Computed values

Crystal, Symmetry, System, Theory, Average volume per atom [A^3/atom]
K2CdGe, Cmcm, at 2 GPa, DFT-PBEsol, 29.8
Sr₂IrCoSi₂, #115, -, DFT-PBEsol, 22.8
RuWO₅, #38, "(100) biaxial strain, ε = +0.75%", DFT-r2SCAN, 13.1
fcc Ar, -, -, SCAN+rVV10, 32.9